DFT results

| crystal | space group | case | theory | remark | result |
|---|---|---|---|---|---|
| hydroxylated m-HfO$_2$($\bar{1}$11) surface with 2.3 nm⁻² terminal OH, 2.3 nm⁻² bridging OH and 2.3 nm⁻² H$_2$O | - | reaction O-H* + Si2Cl6 → O-Si(SiCl3)Cl2* + HCl (first ligand exchange; SiCl3 = trichlorosilyl), 1.31 nm² cell | RPBE//r²SCAN+rVV10 | r2SCAN+rVV10 missed its lab check on barriers; other bonds change too; the saddle covers only part of the step | activation barrier (largest rise from a minimum to a saddle) 0.35 eV; transition-state energy (relative to the separated reactants) 0.84 eV; reverse barrier (from an intermediate) 0.75 eV; overall barrier (largest rise from any state to a later one, desorption included) 0.84 eV |
| zircon (ZrSiO$_4$) | - | missing Si atom (v$_{Si}$), charge 0, spin 1, about C1 symmetry, nucleus: O with 2 Zr at 1.97 Å, 2.44 Å from the atom with the most spin | r²SCAN on HSE06 geometries | a lower, rearranged state exists; the state is in doubt | quadrupole coupling eQVzz/h of ¹⁷O -0.81 MHz; net spin on the atom (in its Voronoi cell) 0.055 electrons |
| a perfect crystal of L12 Al3Sc | - | pulled normal to (210) at 0 K with the lateral lattice held and no shear, in its smallest cell, which allows no slip, tension positive | RPBE | - | normal stress (at 33.75% strain) 14.5 GPa; normal stress (at 34.5% strain) 14.5 GPa; normal stress (at 36% strain) 14.3 GPa; normal stress (at 39% strain) 13.8 GPa; normal stress (at 42% strain) 13.3 GPa |
| zinc-blende InP | F-43m | Ni migration by the interstitial mechanism, path: the lowest for long-range travel, charge 0 | DFT (r2SCAN) | this method missed its lab check | migration barrier at a hydrostatic volume change of -1.5% 0.747 eV; migration barrier at a hydrostatic volume change of +1.5% 0.757 eV; migration barrier at -2% biaxial strain in the (001) plane in the most favourable orientation 0.741 eV; migration barrier at +2% biaxial strain in the (001) plane in the most favourable orientation 0.748 eV; migration barrier at -1% strain under uniaxial stress along [110] in the most favourable orientation 0.740 eV; migration barrier at +1% strain under uniaxial stress along [110] in the most favourable orientation 0.742 eV |
| dissociation of [Sc(C$_2$H$_6$O$_7$P$_2$)(H$_2$O)$_5$]⁺ into [Sc(C$_2$H$_5$O$_7$P$_2$)(H$_2$O)$_4$], H$_2$O and H⁺ in water | - | ligand, in any protonation state: 1-hydroxyethane-1,1-diphosphonate | r²SCAN-D4/SMD//B3LYP-D4 with 12 explicit outer waters | the same calculation in ωB97M-V/SMD missed its lab check; the method's mean absolute error on like measurements is 2.6 log units | pKa at 25 °C 1.2 |
| short-circuited W(110)/ZrO$_2$(001)/W(110) capacitor with a polar Pca2_1 film | - | 8 cation planes thick, bcc W strained to fit the film, abrupt single-domain model, polarization counted from cubic fluorite, with 1/2 H added for each outermost cation at its top interface | PBEsol with a finer k-mesh on r²SCAN+rVV10 geometries | not checked against measurements | energy difference between the polarities (polarized up minus down) -0.10 J/m² |
| bare Ge(100) p(2×2) surface with tilted dimers | - | N atom (bonded to 3 C, and to Ge of the surface) of intact adsorbed NMe3, coverage 0.78 per nm² | r²SCAN+rVV10 | - | bond length N-C 1.48 Å; bond length N-Ge (to the surface) 2.13 Å; height above the adsorbate-free surface's top heavy atom 1.4 Å |
| N vacancy plus H close to the interface between Al$_2$O$_3$ and the (0001) face of GaN | - | 4.1 Å into the GaN from interface 1, the Ga face, (0001), of GaN against Al2O3 | DFT (r2SCAN) | one site in one model; the passivant doesn't stay bonded at the defect; not checked against measurements | binding energy (positive if bound) relative to interstitial H 5.1 Å into the GaN (Fermi level at the VBM of GaN) 0.76 eV; binding energy (positive if bound) relative to interstitial H 5.1 Å into the GaN (Fermi level at mid-gap of GaN) 0.76 eV |